vitreous InGaZnO₄, reaction Zn-O + HCl → Zn-Cl + H-O of one molecule with one Zn-O bond, one typical scissile bond of 1.95 Å, first coordination shell of the attacked Zn: 4 O, of the leaving O: 2 Zn, 2 In at 93°, 93° and 127° from the bond by r²SCAN+rVV10 (remark: this method missed its lab check on reaction energies; a learned potential made the glass; other bonds change too; the search is unsure in glasses with a metal; the molecule falls apart with no barrier; the attacked bond doesn't fully break) → Gibbs free energy of reaction at 25 °C with each gas at 1 bar 1.75 eV, Gibbs free energy of reaction at 400 °C with each gas at 1 bar 2.35 eV, Gibbs free energy of reaction at 900 °C with each gas at 1 bar 3.13 eV
Ru(CO)₅ adsorbed on RuAl(110) exposing both Al and Ru atoms by rev-vdW-DF2 (remark: this method missed its lab check on binding energies; a pose with a barely broken bond is lower; some starts fell apart, so it may be short-lived) → adsorption Gibbs free energy ΔG_ads(T, p) at T = 200 °C and p = 10 Pa, harmonic approximation -2.79 eV, adsorption Gibbs free energy ΔG_ads(T, p) at T = 300 °C and p = 10 Pa, harmonic approximation -2.48 eV, adsorption Gibbs free energy ΔG_ads(T, p) at T = 400 °C and p = 10 Pa, harmonic approximation -2.17 eV
vitreous TiSi₂O₆, one He atom, at one cell's bottleneck, in a ring of 3 Ti, 4 Si and 7 O atoms, centred 2.07 Å from the nearest atom of the undisturbed glass, closest contact He to O 2.25 Å by r²SCAN+rVV10 (remark: a learned potential made the glass) → jump length across the barrier 4.4 Å, maximum displacement of any glass atom between the initial and final states of the hop 0.0 Å, saddle-point energy of that single hop relative to its higher-energy endpoint (lower-precision settings) 0.28 eV, energy barrier for that single jump from its lower-energy side at coarser settings 0.29 eV
second transition state in the aqueous cleavage of the Si-Cl bond of Si(SiH3)3-Cl (a cluster model of silicon after a halogen's etch) by HF, 2 further explicit waters, etchant at 1 mol/L, associative path; at this point: Si-Cl breaks and H transfer by B3LYP-D4/C-PCM → r(Si–Cl_leaving) 3.133 Å, imag. freq. (abs. value) 83 cm⁻¹
α-cristobalite SiO2(101) with 4.9 single silanols per nm², reaction O-Sb(NMe2)2* + H2S → O-Sb(NMe2)(SH)* + HNMe2 (co-reactant's ligand exchange; following O-H* + Sb(NMe2)3 → O-Sb(NMe2)2* + HNMe2; the grafted Sb is bonded to one O of the surface), 1.63 nm² cell by transition-state theory on r²SCAN+rVV10 (remark: this method missed its lab check on barriers) → log10 of the number of barrier crossings per second per free site from the gas at 1 Torr, 100 °C 3.4, log10 of the number of barrier crossings per second per free site from the gas at 1 Torr, 200 °C 3.0, log10 of the number of barrier crossings per second per free site from the gas at 1 Torr, 300 °C 2.8, log10 of the number of barrier crossings per second per free site from the gas at 1 Torr, 400 °C 2.7, log10[k(100 °C)/s⁻¹], starting from the adsorbed state 8.4, log10[k(200 °C)/s⁻¹], starting from the adsorbed state 9.1
reactant complex of the gas-phase reaction MoCp2 + Si(NH2)(OSiH3)3 → MoH(NHSi(OSiH3)3)Cp2, triplet; second reactant: a molecular model of an amino group on oxide; surface modeled: silicon oxynitride by r²SCAN-D4//ωB97X-D3(BJ) (remark: not checked against measurements) → ΔH_298 with respect to the isolated reactants -30.5 kJ/mol
rutile GeO2 (P42/mnm), Ru on Ge's site, charge +1, spin 3/2, about D2h symmetry, nucleus: O with 2 Ge at 1.90 to 1.95 Å and 1 Ru at 1.91 Å, 1.91 Å from the atom with the most spin, mean of 4 alike by r²SCAN on HSE06 geometries (remark: in a test radical the isotropic part was over 25% off the all-electron value) → isotropic ¹⁷O HFCC -6.87 MHz, anisotropic ¹⁷O hyperfine coupling constant b (A∥ = a + 2b) -6.25 MHz
monoclinic HfO₂, Mn-for-Hf substitution (Mn_{Hf}), q = -2, S = 5/2, without phonon–carrier scattering, n_def = 1×10²⁰ cm⁻³ by HSE06 (partly with r²SCAN force constants) + T-matrix and Boltzmann transport (remark: the same calculation in r2SCAN missed its lab check on dopants that give free carriers; leaves out scattering by the defect's spin or reorientation; the host's anharmonic force constants fit less well than usual) → ⟨τ_ph-def⁻¹⟩ at 1.5 THz (mass difference only) 0.50 ns⁻¹, ⟨τ_ph-def⁻¹⟩ at 2 THz (mass difference only) 1.6 ns⁻¹, ⟨τ_ph-def⁻¹⟩ at 3 THz (mass difference only) 9.9 ns⁻¹, ⟨τ_ph-def⁻¹⟩ at 4 THz (mass difference only) 33 ns⁻¹, ⟨τ_ph-def⁻¹⟩ at 6 THz (mass difference only) 47 ns⁻¹, ⟨τ_ph-def⁻¹⟩ at 8 THz (mass difference only) 31 ns⁻¹
aqueous conversion of [Sn(C₂O₄)(OH)₂(H₂O)₂] and C₂H₂O₄ into [Sn(C₂O₄)₂(H₂O)₂] with elimination of 2 H₂O, ligand, in any protonation state: oxalate by ωB97M-V/SMD//B3LYP-D4 with 12 explicit outer waters plus a DLPNO-CCSD(T) correction found without them (remark: not checked against measurements, and ωB97M-V/SMD's mean absolute error on binding constants is 2.5 log units) → logarithm of the equilibrium constant (log_10 K) at 25 °C 5.1
Ir(hfac)(CO)2 adsorbed on Ir(111) precovered with 4.3 C2H5 per nm², 1.61 nm² cell, hfac: hexafluoroacetylacetonate by RPBE//rev-vdW-DF2 (remark: the same calculation in rev-vdW-DF2 missed its lab check on clean surfaces) → binding energy to the surface (negative if bound) 1.36 eV, ΔE_ads relative to the clean surface (positive = weaker adsorption) 1.43 eV
gaseous MnBr(CO)5, name: bromopentacarbonylmanganese by binary-encounter-Bethe (BEB) theory on Hartree-Fock orbitals with an ωB97M-V threshold (remark: not checked against measurements; its ionization threshold is unsure) → electron-impact ionisation rate coefficient for Maxwellian electrons at kT = 2 eV 5.7e-16 m³/s
Al₂Pt (Fm3̄m, #225), C hopping between interstitial positions, C replacing Pt at rest, the Pt atom kicked out, gas reference CH₄ and H₂ at 1 bar each, dilute, no compounds formed by PBEsol + harmonic transition-state theory on rescaled r²SCAN geometries and vibrations (remark: not checked against measurements; the lowest interstitial has a host atom off its site, which may take a high barrier to reach; in the undisturbed crystal it would dissolve less, bind to vacancies more strongly and perhaps move faster) → common logarithm of the permeability coefficient in atoms per metre per second at 100 °C -34.0, common logarithm of the permeability coefficient in atoms per metre per second at 400 °C -6.3, common logarithm of the permeability coefficient in atoms per metre per second at 800 °C 6.8
amorphous Al2O3 on amorphous InGaZnO4, Zn atom (bonded to 4 O at 1.98 to 2.17 Å and 1 F at 2.19 Å; bonded to the added F; 7.0 Å into the amorphous InGaZnO4 from the other interface) at an O vacancy with added F (charge +1; 6.3 Å into the amorphous InGaZnO4 from the interface) in a stack by PBEsol ΔSCF on HSE06 geometries (remark: atoms' shifts narrowly missed their lab check; one small model of the interface) → Zn 2p core-level shift with respect to the mean binding energy in the interior of a-InGaZnO₄ without the defect 0.72 eV, Zn 2p binding energy shift due to initial-state effects, relative to the line averaged over the interior of the amorphous InGaZnO₄ before the defect is introduced 0.59 eV, Zn 2p binding energy shift arising from final-state effects, relative to the average line inside the amorphous InGaZnO₄ in the absence of the defect 0.13 eV
NbB₂ (P6/mmm, #191), Fe-for-Nb substitution (Fe_{Nb}) by PBEsol on r²SCAN geometries (remark: not checked against measurements) → Fe impurity formation energy, referenced to bulk Fe and bulk Nb 2.25 eV
amorphous In-Ga mixed oxide with a molar In-to-Ga ratio of 1:1, H atom (of a hydroxyl; nearest O at 0.972 and 2.08 Å; its O has In at 2.17 Å (which has 6 O), In at 2.40 Å (5 O), In at 2.47 Å (6 O)) at an O vacancy holding two H (charge +2; as one H on metal and a hydroxyl; the missing O was bonded to 2 In and 1 Ga; nearest metals Ga at 1.8 Å, In at 2.3 Å, In at 2.9 Å, In at 3.7 Å and Ga at 3.7 Å) by LAK on r²SCAN geometries (remark: such values missed their lab check, which had only other elements; a learned potential made the glass) → C_Q (e²qQ/h) of ²H 0.277 MHz, electric field gradient asymmetry parameter 0.03
the reaction Zr(CH3NCH2)(N(CH3)2)3* → Zr(N(CH3)2)3* + CH3NCH2* on Al-terminated D023-ZrAl3(110) by rev-vdW-DF2 → length of the breaking Zr-N bond in the transition state 3.15 Å, ν‡ (magnitude of the imaginary frequency, fixed slab) 78 cm⁻¹, total net Bader charge of the adsorbed species in the TS geometry -1.65 e, zero-point energy contribution to the forward activation barrier -0.03 eV
NbSi₂ (P6₂22, #180), W in an interstitial position (Wᵢ) by PBEsol on r²SCAN geometries (remark: not checked against measurements) → dissolution energy of W, referenced to bulk W 5.30 eV
(110) surface of silicon with every outermost atom terminated by a single hydrogen atom, etch step H2O2(g) → H2O (near the surface, with no covalent bond to it) + O (on the site's own Si and its neighbour H), with the surface's Si-H (the named bond) parted (the first reaction of H2O2 near the Si-H end group's bond of (*Si)(*SiH)2SiH), periodic slab with a lateral area of 1.25 nm² by r²SCAN+rVV10 → change in the slab's outward dipole per simulation cell on going from the unreacted surface to the saddle point -0.11 e Å, Hirshfeld atomic charge q(H) of the reacting atom at the TS 0.00 e, change in outward dipole moment per cell from the initial surface to the adsorbed products 0.01 e Å
the (11-21)[1-100] symmetric tilt grain boundary in hcp Ti, pulled along its normal at 0 K with the lateral lattice held, 36-site bicrystal 5.1 Å across at its narrowest with boundaries 13 Å apart, 520 eV cutoff, strain counted from the clean bicrystal's length by r2SCAN (remark: a lower structure of the boundary may exist; the cell's two boundaries interact) → Ti–Ti separation of the most stretched neighbour pair at 0% strain 2.87 Å, maximum void radius under 0% tensile strain, atomic radii not subtracted 2.0 Å
H₁₂Si₁₀₈ model of a-Si:H with 10% H, reaction Si-Si + HCl → Si-Cl + H-Si of one molecule with one Si-Si bond, one Si–Si bond (2.33 Å) chosen for a low-lying TS, with 4 Si around the attacked atom and 4 Si around the leaving atom, whose other bonds lie at 89°, 111° and 134° to it by PBE0-D3(BJ) on r²SCAN+rVV10 geometries (remark: barely checked against measurements; a learned potential made the glass; other bonds change too; probably about 0.2 eV too low, to judge by coupled cluster on molecules) → E_TS − E(lowest state of the molecule beside the bond) 0.71 eV
cubic Y2O3 (Ia-3), Ca on Y's site next to Zr on Y's site, charge -1, spin 1/2, on the Y site with 6 O at a mean 2.28 Å and the Y site with 6 O at a mean 2.28 Å, about C1 symmetry, nucleus: O with 1 Zr at 2.15 Å and 3 Y at 2.24 to 2.34 Å, 2.15 Å from the atom with the most spin by r²SCAN on HSE06 geometries (remark: in a test radical the isotropic part was over 25% off the all-electron value) → isotropic ¹⁷O HFCC -16.7 MHz, anisotropic ¹⁷O hyperfine coupling constant b (A∥ = a + 2b) -5.41 MHz
2H-AlN, B-C pair (B_{Al}–C_{N}), charge +2, spin 1/2, about Cs symmetry, nucleus: N with 4 Al at 1.86 to 1.93 Å, 3.32 Å from the atom with the most spin, mean of 2 alike by r²SCAN on HSE06 geometries (remark: the sign means little, as η is near 1) → C_Q(¹⁴N) 0.50 MHz
gas-phase reaction HfCpCl3 + B(OH)(OSiH3)2 → Hf(OB(OSiH3)2)Cl3 + CpH, second reactant: a molecular model of boron's hydroxyl; surface modeled: silica by PBE0-D3(BJ)//ωB97X-D3(BJ) (remark: not checked against measurements; the new group bends back onto the metal, which a surface may not allow) → molar reaction enthalpy Δ_rH at T = 298 K 24.3 kJ/mol
the reaction SiHCl3* → SiCl3* + H* on Ni/Si-terminated NiSi(111) precovered with 1.9 (Cp) per nm², 1.54 nm² cell by r²SCAN+rVV10//rev-vdW-DF2 (remark: the same calculation in rev-vdW-DF2 missed its lab check on clean surfaces' barriers; the saddle is mainly another motion than the bond's breaking) → reaction barrier measured from the adsorbed reactant 0.22 eV, apparent activation energy relative to the gas-phase reactant -0.27 eV
Pt(CH₃)₂(CO)₂ + CH₄ → PtH(CH₃)₃(CO)₂ (gas phase, oxidative addition) by PBE0-D3(BJ)//ωB97X-D3(BJ) (remark: the same calculation in ωB97M-V missed its lab check on transition metals' reaction enthalpies; the path may end in a higher isomer of the product) → molar reaction enthalpy Δ_rH at T = 298 K 141.1 kJ/mol
wurtzite-type GaN with gadolinium substituted on 33.3% of the cation sites, (0001) film, +1% biaxial strain, Ga₃₂Gd₁₆N₄₈ SQS cell, homogeneous polarization switching via the h-BN-like structure by PBEsol → spontaneous polarization P_s (half the switched charge along c) 102.3 μC/cm2
fluorinated anatase TiO2(101), with 10.3 F per nm², reaction Ti* + 4 F* + H2(g) → Ti vacancy + TiHF3(g) + HF(g) at a top Ti atom (originally bonded to 4 O and 2 F), 1.16 nm² cell by r²SCAN+rVV10 (remark: this method missed its lab check on which materials etch) → overall reaction energy, normalized per atom removed 5.66 eV
bare Ru(0001) surface, surface Ru atom (bonded to 9 Ru, and to Zn of the adsorbate; 0.1 Å above the adsorbate-free surface's top heavy atom; one of 2 alike) beside intact adsorbed ZnMe2, coverage = 0.99/nm2 by RPBE ΔSCF on r²SCAN+rVV10 geometries (remark: its lab check passed, but had no case like this; at best metastable, as a reacted form is lower) → Ru 3d5/2 binding energy (referenced to the Fermi level, calibrated to one measured line) 279.72 eV, Ru 3d5/2 chemical shift referenced to the substrate's own Ru 3d5/2 line -0.27 eV
4H-SiC with SiO₂ films on its polar faces, O atom (bonded to 2 Si at 1.64 to 1.66 Å with an angle of 163°; 3.5 Å from the defect's centre; 1.0 Å into the amorphous SiO2 from the interface at the Si face (0001) of 4H-SiC) at an O vacancy with added F (charge +1; 0.9 Å into the amorphous SiO2 from the interface at the Si face (0001) of 4H-SiC) in a stack by r²SCAN ΔSCF on HSE06 geometries (remark: atoms' shifts narrowly missed their lab check; one small model of the interface) → O 1s core-level shift with respect to the mean binding energy in the interior of a-SiO₂ without the defect -0.04 eV
amorphous Ga2O3, Ga atom (bonded to 4 O; 3.89 Å from the defect) at an O vacancy with one H 2.6 Å away (charge -1; as H on metal; the missing O was bonded to 4 Ga; the metals nearest to the vacant site are Ga at 1.5 Å, Ga at 1.8 Å, Ga at 2.3 Å, Ga at 2.3 Å and Ga at 3.3 Å) by HSE06 on r²SCAN geometries (remark: such values missed their lab check; a learned potential made the glass; metals trap two of the electrons) → ⁷¹Ga quadrupolar coupling constant C_Q 14.1 MHz
CoSi₂ (Fm3̄m, #225), randomly distributed C interstitials, 2.9 per 100 lattice sites, initial site selected by a machine-learning potential by PBEsol (remark: the interstitials may not be on their most stable site; not fully relaxed) → atomic RMSD from ideal lattice sites 0.30 Å, maximum principal strain of any cell against the equal-volume ideal crystal, uncertainty up to 2 percentage points 0.6 %, average number of Si neighbors per interstitial atom 4.1, average number of Co neighbors per interstitial atom 1
sub-surface interstitial B below Ni(100) in its ferromagnetic state, most stable subsurface site at depths of 2.15 to 4.3 Å, 1.8 B per nm² by RPBE on rescaled rev-vdW-DF2 geometries (remark: the same calculation in rev-vdW-DF2 missed its lab check on pure metals) → solution energy of boron with respect to gaseous BH₃ less 3/2 H₂ (exothermic negative) -0.73 eV, energy referenced to boron adsorbed on the surface 0.77 eV